Relaxed structures from a DFT study of interstitial C at the C core of the 90° Shockley partial in SiC (F-43m)

They can include metastable forms and reference structures, such as a clean host or a free molecule. Learned potentials proposed many of the starting structures, and made any amorphous part.

The defect in the dipole's cell (C289Si288, charge -1, net moment 1 μB), relaxed in r2SCAN:
577
Lattice="15.0888 -15.1411 0.0158 16.9147 15.1411 -0.0209 0 0 12.3218" pbc="T T T"
C 15.698 -12.93 0.026
Si 17.446 -12.286 0.021
C 12.044 -10.423 0.017
C 17.387 -10.396 0.011
Si 13.826 -9.788 0.016
C 8.436 -7.874 0.015
C 13.82 -7.889 0.009
Si 15.606 -7.258 0.006
Si 10.238 -7.245 0.006
C 15.65 -5.365 0.004
Si 22.71 -4.775 0.005
Si 6.602 -4.689 0.011
C 22.768 -2.894 0
C 6.53 -2.799 0.008
C 12.198 -2.827 0.001
Si 2.885 -2.191 0.017
Si 14.037 -2.202 0.002
C 2.632 -0.305 0.041
C 14.291 -0.319 0.004
Si 0.823 0.317 0.027
Si 6.053 0.366 0.019
C 16.264 2.208 -0.004
C 27.252 2.16 0.018
Si 18.061 2.846 -0.007
Si 23.517 2.791 0.012
Si 29.032 2.814 0.014
Si 12.815 2.893 -0.006
C 18.141 4.736 -0.004
C 23.528 4.712 0.003
Si 25.338 5.34 -0.001
Si 14.625 5.371 -0.006
Si 19.935 5.367 -0.003
C 14.64 7.243 -0.007
C 19.961 7.263 -0.003
Si 11.112 7.841 -0.012
Si 16.403 7.884 -0.007
Si 21.748 7.904 0
C 11.101 9.694 -0.008
C 16.376 9.764 -0.01
C 21.732 9.801 -0.006
Si 18.135 10.41 -0.008
C 18.049 12.295 -0.009
Si 14.498 12.897 -0.014
Si 24.549 -2.338 0.08
Si 10.908 0.499 0.139
C 25.072 -0.537 0.422
C 26.542 -0.537 1.235
Si 8.809 0.507 1.167
C 9.413 -2.733 1.45
C 20.026 -10.36 1.53
C 16.487 -7.888 1.546
C 21.776 -7.87 1.532
Si 23.546 -7.28 1.541
Si 18.261 -7.245 1.541
C 12.967 -5.361 1.548
C 18.303 -5.361 1.54
C 23.551 -5.427 1.544
C 7.55 -5.293 1.548
Si 9.368 -4.663 1.51
Si 14.774 -4.736 1.546
Si 20.082 -4.733 1.537
C 14.885 -2.841 1.547
C 20.177 -2.849 1.535
Si 27.005 -2.345 1.511
Si 11.339 -2.156 1.526
Si 16.705 -2.204 1.539
Si 21.96 -2.23 1.536
C 16.938 -0.318 1.531
C 22.186 -0.344 1.505
Si 18.766 0.317 1.51
C 3.256 2.232 1.54
C 13.638 2.214 1.536
C 18.938 2.206 1.524
C 8.441 2.321 1.464
Si 26.209 2.725 1.543
Si 15.414 2.846 1.537
Si 20.762 2.823 1.52
Si 4.975 2.909 1.519
Si 10.192 2.945 1.52
C 15.489 4.73 1.535
C 20.827 4.726 1.531
C 26.218 4.667 1.536
C 10.215 4.793 1.529
Si 6.692 5.412 1.505
Si 11.988 5.37 1.529
Si 17.267 5.368 1.536
Si 22.632 5.356 1.543
C 11.995 7.224 1.527
C 17.29 7.255 1.535
C 22.656 7.272 1.538
Si 13.753 7.861 1.53
Si 19.068 7.896 1.536
C 13.729 9.731 1.526
C 19.046 9.789 1.535
Si 15.475 10.387 1.527
Si 20.823 10.438 1.535
C 15.393 12.258 1.521
Si 17.119 12.928 1.528
C 16.901 14.814 1.526
C 13.013 -12.973 1.573
Si 14.78 -12.321 1.569
C 14.719 -10.424 1.556
Si 11.11 -9.829 1.559
Si 16.49 -9.779 1.552
C 11.122 -7.9 1.55
Si 12.922 -7.268 1.55
Si 7.539 -7.227 1.558
Si 25.321 -4.868 1.564
C 25.32 -3.051 1.588
C 3.834 -2.809 1.559
Si 5.615 -2.14 1.571
C 5.345 -0.253 1.616
C 11.752 -0.303 1.588
Si 3.486 0.345 1.572
Si 13.495 0.323 1.557
Si 23.976 0.261 1.628
Si 30.143 0.263 1.584
C 24.324 2.149 1.575
C 9.088 -0.277 2.893
Si 8.601 -2.105 3.022
Si 7.571 2.951 3.013
C 7.574 4.805 3.037
C 15.704 -12.936 3.1
Si 17.451 -12.289 3.098
C 11.992 -10.498 3.097
C 17.388 -10.4 3.089
Si 13.793 -9.827 3.093
Si 19.144 -9.751 3.08
C 8.431 -7.887 3.096
C 13.805 -7.916 3.088
C 19.138 -7.871 3.079
Si 15.596 -7.27 3.085
Si 10.228 -7.244 3.086
Si 20.906 -7.245 3.074
C 15.647 -5.374 3.083
C 20.933 -5.37 3.077
C 10.256 -5.31 3.072
Si 22.706 -4.77 3.08
Si 12.08 -4.713 3.087
Si 17.438 -4.732 3.08
Si 6.653 -4.634 3.094
C 22.763 -2.892 3.08
C 27.88 -2.925 3.076
C 12.166 -2.812 3.095
C 17.549 -2.843 3.079
C 6.651 -2.666 3.093
Si 24.531 -2.306 3.1
Si 2.873 -2.196 3.092
Si 14.026 -2.197 3.089
Si 19.348 -2.206 3.076
C 24.677 -0.414 3.131
C 29.364 -0.41 3.08
C 2.634 -0.306 3.093
C 14.29 -0.313 3.11
C 19.568 -0.32 3.071
Si 26.537 0.156 3.084
Si 0.821 0.309 3.084
Si 10.859 0.344 3.089
Si 16.097 0.321 3.085
Si 21.376 0.308 3.067
C 27.042 2.057 3.095
C 11.007 2.234 3.056
C 16.271 2.208 3.075
C 21.608 2.197 3.083
C 5.817 2.356 3.07
Si 28.929 2.687 3.083
Si 12.782 2.849 3.07
Si 18.069 2.843 3.07
Si 23.448 2.812 3.113
C 12.842 4.726 3.072
C 18.148 4.736 3.073
C 23.509 4.716 3.095
Si 25.325 5.32 3.085
Si 9.338 5.399 3.064
Si 14.614 5.356 3.073
Si 19.943 5.368 3.075
C 9.339 7.249 3.066
C 14.631 7.233 3.072
C 19.971 7.271 3.075
Si 11.118 7.822 3.07
Si 16.397 7.878 3.073
Si 21.764 7.916 3.079
C 11.114 9.657 3.07
C 16.369 9.759 3.071
C 21.763 9.836 3.074
Si 12.844 10.341 3.067
Si 18.128 10.407 3.072
C 18.039 12.291 3.068
Si 14.499 12.918 3.065
Si 6.015 0.506 3.217
Si 8.105 0.514 4.25
C 8.432 2.324 4.547
C 13.008 -12.976 4.635
Si 14.778 -12.323 4.632
C 14.716 -10.426 4.632
C 20.024 -10.358 4.628
Si 11.104 -9.833 4.633
Si 16.488 -9.78 4.627
C 11.12 -7.904 4.624
C 16.486 -7.889 4.625
C 21.776 -7.873 4.611
Si 12.92 -7.272 4.625
Si 23.545 -7.28 4.617
Si 7.537 -7.232 4.636
Si 18.26 -7.245 4.619
C 12.968 -5.368 4.621
C 18.302 -5.36 4.62
C 23.551 -5.429 4.617
C 7.549 -5.3 4.633
Si 25.325 -4.881 4.613
Si 9.364 -4.668 4.623
Si 14.774 -4.739 4.622
Si 20.082 -4.731 4.617
C 25.335 -3.072 4.598
C 3.816 -2.828 4.626
C 14.887 -2.848 4.622
C 20.176 -2.846 4.619
C 9.404 -2.737 4.619
Si 27.028 -2.374 4.649
Si 11.295 -2.159 4.65
Si 16.702 -2.206 4.618
Si 21.961 -2.226 4.618
Si 5.58 -2.141 4.63
C 16.929 -0.32 4.621
C 22.18 -0.341 4.634
Si 13.429 0.334 4.645
Si 18.727 0.321 4.614
Si 23.998 0.263 4.644
Si 30.161 0.26 4.57
C 3.249 2.231 4.626
C 13.627 2.215 4.616
C 18.921 2.211 4.618
Si 15.412 2.842 4.613
Si 20.735 2.84 4.625
Si 4.971 2.914 4.62
Si 10.188 2.901 4.594
C 15.487 4.727 4.614
C 20.818 4.736 4.624
C 26.212 4.661 4.633
C 10.211 4.766 4.6
Si 6.692 5.407 4.587
Si 11.982 5.362 4.615
Si 17.267 5.364 4.614
Si 22.625 5.358 4.636
C 11.99 7.223 4.618
C 17.289 7.251 4.614
C 22.653 7.272 4.624
Si 13.752 7.856 4.612
Si 19.067 7.891 4.616
C 13.729 9.723 4.61
C 19.042 9.781 4.612
Si 15.476 10.384 4.613
Si 20.817 10.427 4.613
C 15.396 12.254 4.612
Si 17.124 12.927 4.61
C 16.926 14.814 4.613
C 5.169 -0.279 4.683
C 11.569 -0.273 4.693
Si 3.422 0.336 4.651
C 24.312 2.152 4.682
Si 26.199 2.719 4.651
C 26.607 -0.574 4.894
C 25.213 -0.576 5.786
C 7.828 -0.282 5.959
C 22.782 -2.893 6.148
Si 24.57 -2.38 6.115
Si 8.322 -2.137 6.093
C 5.869 2.261 6.145
C 11.064 2.344 6.149
Si 7.582 2.939 6.099
C 7.574 4.796 6.122
Si 9.34 5.391 6.138
C 9.34 7.245 6.141
Si 14.506 12.886 6.148
C 15.701 -12.931 6.176
Si 17.448 -12.286 6.174
C 12.033 -10.432 6.175
C 17.388 -10.396 6.168
Si 13.819 -9.793 6.171
Si 19.141 -9.738 6.16
C 8.43 -7.885 6.179
C 13.816 -7.893 6.168
C 19.137 -7.863 6.159
Si 10.232 -7.253 6.164
Si 15.603 -7.26 6.165
Si 20.908 -7.244 6.152
C 15.647 -5.367 6.164
C 20.937 -5.369 6.154
C 10.27 -5.336 6.15
Si 22.713 -4.776 6.154
Si 6.601 -4.691 6.172
Si 12.089 -4.724 6.161
Si 17.437 -4.731 6.16
C 27.896 -2.972 6.186
C 6.53 -2.8 6.168
C 12.195 -2.83 6.16
C 17.542 -2.842 6.161
Si 2.885 -2.193 6.176
Si 14.033 -2.204 6.161
Si 19.339 -2.205 6.156
C 29.414 -0.364 6.156
C 2.637 -0.306 6.204
C 14.285 -0.32 6.162
C 19.549 -0.318 6.16
Si 27.634 0.242 6.165
Si 0.83 0.316 6.176
Si 16.08 0.32 6.154
Si 21.362 0.309 6.154
Si 6.052 0.365 6.178
C 27.225 2.13 6.167
C 16.262 2.207 6.157
C 21.595 2.196 6.175
Si 18.058 2.846 6.16
Si 23.436 2.791 6.222
Si 29.013 2.807 6.153
Si 12.817 2.893 6.155
C 18.141 4.736 6.159
C 23.509 4.707 6.187
C 12.863 4.756 6.156
Si 25.322 5.322 6.17
Si 14.626 5.37 6.155
Si 19.935 5.367 6.165
C 14.64 7.243 6.155
C 19.961 7.262 6.16
Si 11.109 7.845 6.159
Si 16.403 7.882 6.155
Si 21.749 7.898 6.164
C 11.096 9.702 6.168
C 16.376 9.762 6.154
C 21.732 9.797 6.156
Si 12.853 10.321 6.16
Si 18.135 10.408 6.153
C 18.049 12.293 6.152
Si 10.908 0.498 6.298
C 25.426 -0.251 7.21
Si 8.81 0.508 7.327
C 9.412 -2.733 7.61
C 8.442 2.322 7.625
C 13.043 -12.943 7.714
Si 14.806 -12.301 7.715
C 14.731 -10.409 7.712
C 20.028 -10.359 7.689
Si 11.119 -9.812 7.716
Si 16.499 -9.772 7.708
C 11.125 -7.891 7.709
C 16.49 -7.884 7.705
C 21.78 -7.87 7.689
Si 12.926 -7.26 7.709
Si 23.553 -7.278 7.694
Si 7.538 -7.227 7.72
Si 18.262 -7.246 7.701
C 12.967 -5.357 7.708
C 18.301 -5.363 7.699
C 23.557 -5.426 7.694
C 7.55 -5.293 7.708
Si 25.309 -4.804 7.729
Si 9.368 -4.663 7.669
Si 14.773 -4.734 7.705
Si 20.079 -4.742 7.696
C 20.172 -2.856 7.69
C 3.836 -2.808 7.719
C 14.879 -2.841 7.708
Si 21.96 -2.259 7.689
Si 27.032 -2.338 7.723
Si 11.338 -2.156 7.687
Si 16.694 -2.204 7.701
Si 5.617 -2.139 7.731
C 26.818 -0.458 7.684
C 22.198 -0.366 7.66
C 11.75 -0.304 7.749
C 16.902 -0.317 7.704
Si 3.49 0.347 7.731
Si 13.492 0.322 7.719
Si 18.706 0.323 7.693
Si 30.214 0.301 7.693
C 3.257 2.233 7.698
C 13.637 2.212 7.697
C 18.92 2.212 7.706
Si 26.253 2.717 7.716
Si 15.412 2.845 7.7
Si 20.745 2.836 7.718
Si 4.977 2.91 7.678
Si 10.193 2.947 7.681
C 15.489 4.729 7.696
C 20.821 4.734 7.712
C 26.229 4.665 7.704
C 10.215 4.796 7.69
Si 6.694 5.412 7.662
Si 11.987 5.376 7.694
Si 17.266 5.368 7.699
Si 22.631 5.351 7.727
C 11.993 7.236 7.697
C 17.291 7.256 7.697
C 22.656 7.269 7.709
Si 13.757 7.857 7.698
Si 19.068 7.897 7.699
C 13.735 9.723 7.702
C 19.047 9.79 7.696
Si 15.479 10.385 7.694
Si 20.824 10.438 7.695
C 15.4 12.268 7.694
Si 17.131 12.927 7.691
C 16.922 14.817 7.694
C 25.283 -2.925 7.763
C 5.347 -0.252 7.778
C 24.327 2.163 7.787
Si 23.936 0.289 8.127
C 9.088 -0.276 9.053
C 17.391 -10.399 9.249
Si 19.145 -9.755 9.24
C 13.823 -7.887 9.248
C 19.134 -7.881 9.239
Si 15.608 -7.256 9.245
Si 20.899 -7.263 9.233
Si 10.234 -7.233 9.246
C 15.651 -5.366 9.243
C 20.915 -5.405 9.235
C 10.258 -5.303 9.232
Si 22.684 -4.831 9.232
Si 12.082 -4.708 9.248
Si 17.438 -4.732 9.239
C 22.697 -3.003 9.226
C 17.544 -2.845 9.237
Si 19.339 -2.216 9.231
Si 8.602 -2.104 9.183
C 19.544 -0.327 9.223
C 29.378 -0.34 9.223
Si 0.838 0.321 9.247
Si 21.346 0.277 9.197
Si 27.561 0.28 9.206
C 11.006 2.235 9.217
C 16.264 2.21 9.242
C 27.253 2.172 9.237
C 5.817 2.358 9.231
Si 12.781 2.849 9.232
Si 18.058 2.85 9.242
Si 29.037 2.824 9.232
Si 7.572 2.954 9.174
C 12.843 4.727 9.233
C 18.144 4.741 9.24
C 7.576 4.809 9.198
Si 25.343 5.334 9.248
Si 9.34 5.406 9.225
Si 14.615 5.354 9.236
Si 19.938 5.376 9.246
C 14.635 7.23 9.236
C 9.34 7.261 9.227
C 19.97 7.277 9.24
Si 11.111 7.855 9.233
Si 16.4 7.878 9.236
Si 21.764 7.921 9.243
C 11.101 9.713 9.24
C 16.374 9.762 9.234
C 21.764 9.84 9.236
Si 12.851 10.347 9.24
Si 18.133 10.408 9.234
C 18.045 12.295 9.231
Si 14.506 12.909 9.229
C 15.711 -12.927 9.258
Si 17.459 -12.285 9.258
C 12.049 -10.418 9.255
Si 13.831 -9.783 9.252
C 8.437 -7.878 9.257
Si 6.654 -4.632 9.254
C 27.891 -2.926 9.261
C 12.165 -2.809 9.257
C 6.653 -2.665 9.254
Si 2.879 -2.193 9.254
Si 14.023 -2.196 9.252
C 2.64 -0.303 9.256
C 14.281 -0.313 9.277
Si 10.859 0.345 9.251
Si 16.081 0.323 9.257
C 21.634 2.172 9.26
Si 23.508 2.792 9.332
C 23.528 4.71 9.285
Si 24.379 -2.316 9.351
Si 6.016 0.508 9.378
C 23.831 -0.488 9.898
Si 8.105 0.516 10.411
C 22.308 -0.485 10.589
C 26.805 -0.373 10.708
C 8.432 2.327 10.709
C 13.038 -12.942 10.802
Si 14.804 -12.303 10.802
C 14.73 -10.41 10.794
C 20.025 -10.357 10.791
Si 11.146 -9.783 10.796
Si 16.498 -9.774 10.791
C 11.138 -7.873 10.786
C 16.489 -7.886 10.786
C 21.779 -7.871 10.774
Si 12.935 -7.252 10.788
Si 18.259 -7.25 10.78
Si 23.55 -7.274 10.785
Si 7.538 -7.225 10.796
C 12.975 -5.354 10.783
C 18.294 -5.371 10.78
C 23.555 -5.419 10.785
C 7.55 -5.295 10.794
Si 20.07 -4.758 10.775
Si 25.318 -4.821 10.796
Si 9.366 -4.664 10.785
Si 14.78 -4.732 10.784
C 25.305 -2.971 10.816
C 20.149 -2.883 10.773
C 3.818 -2.825 10.788
C 14.891 -2.843 10.784
C 9.405 -2.735 10.781
Si 21.925 -2.318 10.757
Si 26.997 -2.27 10.773
Si 11.296 -2.157 10.813
Si 16.706 -2.204 10.781
Si 5.582 -2.139 10.792
C 5.171 -0.277 10.845
C 16.934 -0.319 10.784
Si 3.425 0.338 10.816
Si 13.426 0.335 10.811
Si 18.736 0.321 10.769
Si 30.2 0.302 10.778
C 3.248 2.233 10.79
C 13.624 2.215 10.778
C 18.927 2.212 10.778
Si 15.407 2.843 10.778
Si 20.75 2.833 10.779
Si 26.34 2.816 10.799
Si 4.971 2.915 10.783
Si 10.187 2.904 10.755
C 15.485 4.728 10.777
C 20.822 4.735 10.782
C 26.273 4.721 10.783
C 10.211 4.77 10.761
Si 6.694 5.408 10.75
Si 11.981 5.367 10.771
Si 17.264 5.367 10.778
Si 22.629 5.367 10.798
C 11.991 7.23 10.77
C 17.289 7.254 10.776
C 22.654 7.279 10.785
Si 13.755 7.856 10.773
Si 19.066 7.895 10.778
C 13.736 9.724 10.771
C 19.043 9.784 10.774
Si 15.479 10.388 10.772
Si 20.818 10.431 10.774
C 15.401 12.274 10.768
Si 17.133 12.929 10.772
C 16.926 14.821 10.769
C 11.568 -0.272 10.856
C 24.554 2.16 10.866
Si 25.045 0.262 11.043
C 7.828 -0.281 12.121
Si 21.499 0.28 12.224
Si 19.14 -9.739 12.324
C 19.136 -7.864 12.322
Si 20.907 -7.245 12.316
C 20.935 -5.373 12.318
C 10.273 -5.33 12.313
Si 12.093 -4.72 12.324
Si 17.44 -4.731 12.322
C 27.882 -2.936 12.299
C 17.549 -2.842 12.321
Si 19.351 -2.212 12.311
Si 8.323 -2.136 12.255
C 29.38 -0.354 12.314
C 19.629 -0.328 12.27
Si 16.091 0.32 12.317
Si 27.586 0.259 12.276
C 21.662 2.179 12.286
C 5.869 2.262 12.307
C 11.062 2.344 12.31
Si 7.581 2.94 12.262
C 7.573 4.797 12.285
C 12.863 4.756 12.313
Si 9.34 5.392 12.301
C 9.34 7.248 12.307
Si 12.847 10.341 12.303
